First-principles data

We ran transition-state theory on optB88-vdW//r2SCAN+rVV10 on MoCl5 adsorbed on a full inhibitor layer of pinacolborane (bound by HBpin → BC6H12O2* + ½ H2; 2.6 per nm²), less one molecule per cell, on clean Mo(110) surface (in-plane cell area 1.54 nm²) (remark: not checked against measurements; its electronic state is in doubt; with estimated vibrations) and found that its log10 of the rate coefficient for molecular desorption in s⁻¹ at 250 °C is -46.9, its log10 of the rate coefficient for molecular desorption in s⁻¹ at 400 °C is -32.4 and its log10 of the rate coefficient for molecular desorption in s⁻¹ at 550 °C is -23.3.

We ran transition-state theory on optB88-vdW//r2SCAN+rVV10 on HfCl4 adsorbed on a full inhibitor layer of (dimethylamino)trimethylsilane (bound by SiMe3(NMe2) + H* → SiC3H9* + C2H7N; 3.4 per nm²) on dimerized Si(100)-(2×1) slab bearing one OH per dimer along one side of the row and one H per dimer along the other (in-plane cell area 1.18 nm²) (remark: not checked against measurements; with estimated vibrations) and found that its log10 of the rate coefficient for molecular desorption in s⁻¹ at 150 °C is 12.7.

When Mo(CO)6 adsorbed on α-cristobalite SiO₂(101) surface with a single-silanol density of 4.9 nm⁻² (in-plane cell area 1.63 nm²) is calculated with transition-state theory on rev-vdW-DF2//r2SCAN+rVV10 (remark: not checked against measurements), the log10 of the rate coefficient for molecular desorption in s⁻¹ at 150 °C is 12.9.

We ran transition-state theory on optB88-vdW//r2SCAN+rVV10 on H2 adsorbed on a full inhibitor layer of acetylacetone (enol) (bound by Hacac → C5H7O2* + ½ H2; 2.7 per nm²) on clean Co(0001) surface (in-plane cell area 1.47 nm²) (remark: r2SCAN+rVV10 missed its lab check on layers' densities and losses) and found that its log10 of the rate coefficient for molecular desorption in s⁻¹ at 250 °C is 13.0, its log10 of the rate coefficient for molecular desorption in s⁻¹ at 350 °C is 13.0 and its log10 of the rate coefficient for molecular desorption in s⁻¹ at 450 °C is 13.0.

We ran transition-state theory on rev-vdW-DF2//r2SCAN+rVV10 on dimethylbis(methylcyclopentadienyl)hafnium adsorbed on a full inhibitor layer of acetylacetone (enol) (bound by Hacac + OH* → C5H7O2* + H2O; 3.3 per nm²), less one molecule per cell, on amorphous HfO₂ with 6.7 OH/nm² (in-plane cell area 1.19 nm²) (remark: not checked against measurements; one patch of a glass that a learned potential made; with estimated vibrations) and found that its log10 of the rate coefficient for molecular desorption in s⁻¹ at 150 °C is 12.2.

We ran transition-state theory on r2SCAN+rVV10 on tricarbonyl(trimethylenemethane)ruthenium adsorbed on a full inhibitor layer of pyridine (bound by pyridine → C5H4N* + ½ H2; 4.2 per nm²) on clean Pt(111) surface (in-plane cell area 1.67 nm²) (remark: not checked against measurements; with estimated vibrations) and found that its log10 of the rate coefficient for molecular desorption in s⁻¹ at 150 °C is 12.8.

When trihydrido(trimethylamine)aluminium adsorbed on a full inhibitor layer of butanethiol (bound by BuSH → C4H9S* + ½ H2; 6.1 per nm²), less one molecule per cell, on bare Cu(111) (1.48 nm² cell) is calculated with transition-state theory on r2SCAN+rVV10 (remark: not checked against measurements; it binds more strongly between the inhibitors; rates may be too high at low temperature; with estimated vibrations), the log10 of the rate coefficient for molecular desorption in s⁻¹ at 150 °C is 12.9.

When H2 adsorbed on β-Si3N4(0001) with 6.0 OH and 6.0 NH per nm², carrying the product of Ru(chd)(CO)3 → Ru(chd)(CO)2* + CO (in-plane cell area 1.50 nm²) is calculated with transition-state theory on rev-vdW-DF2//r2SCAN+rVV10 (remark: not checked against measurements; the reference surface relaxed to a lower form; the slab has a lower form), the log10 of the rate coefficient for molecular desorption in s⁻¹ at 350 °C is 13.1 and the log10 of the rate coefficient for molecular desorption in s⁻¹ at 450 °C is 13.0.

We ran transition-state theory on rev-vdW-DF2//r2SCAN+rVV10 on H2 adsorbed on wurtzite CoO(0001) with 5.7 bridging OH per nm² (a model of cobalt's native oxide), carrying the product of O-H* + Mo(NtBu)2(NMe2)2 → O-Mo(NtBu)2(NMe2)* + HNMe2 (in-plane cell area 1.40 nm²) (remark: not checked against measurements; the reference surface relaxed to a lower form; this method nearly closes the oxide's gap) and found that its log10 of the rate coefficient for molecular desorption in s⁻¹ at 150 °C is 12.6, its log10 of the rate coefficient for molecular desorption in s⁻¹ at 250 °C is 12.6, its log10 of the rate coefficient for molecular desorption in s⁻¹ at 350 °C is 12.5 and its log10 of the rate coefficient for molecular desorption in s⁻¹ at 450 °C is 12.5.

When H2 adsorbed on amorphous TiO₂ with 4.1 OH/nm² after O-H* + Ru(cymene)(chd) → O-Ru(cymene)(chd·H)* (in-plane cell area 1.46 nm²) is calculated with transition-state theory on HSE06-D3(BJ)//r2SCAN+rVV10 (remark: not checked against measurements; one patch of a glass that a learned potential made), the log10 of the rate coefficient for molecular desorption in s⁻¹ at 150 °C is 12.8, the log10 of the rate coefficient for molecular desorption in s⁻¹ at 250 °C is 12.9, the log10 of the rate coefficient for molecular desorption in s⁻¹ at 350 °C is 12.9 and the log10 of the rate coefficient for molecular desorption in s⁻¹ at 450 °C is 12.9.

When tris(acetylacetonato)ruthenium adsorbed on a full inhibitor layer of butanethiol (bound by BuSH → C4H9S* + ½ H2; 5.7 per nm²) on clean Ru(0001) surface (in-plane cell area 1.57 nm²) is calculated with transition-state theory on r2SCAN+rVV10 (remark: not checked against measurements; with estimated vibrations), the log10 of the rate coefficient for molecular desorption in s⁻¹ at 150 °C is 11.7.

We ran transition-state theory on HSE06-D3(BJ)//r2SCAN+rVV10 on H2 adsorbed on amorphous WO3 with 4.1 OH per nm² (a model of tungsten's native oxide), carrying the product of O-H* + MoCp2H2 → O-MoH2(C5H5)* + CpH (in-plane cell area 1.46 nm²) (remark: not checked against measurements; one patch of a glass that a learned potential made) and found that its log10 of the rate coefficient for molecular desorption in s⁻¹ at 150 °C is 12.9, its log10 of the rate coefficient for molecular desorption in s⁻¹ at 250 °C is 13.0, its log10 of the rate coefficient for molecular desorption in s⁻¹ at 350 °C is 13.1 and its log10 of the rate coefficient for molecular desorption in s⁻¹ at 450 °C is 13.1.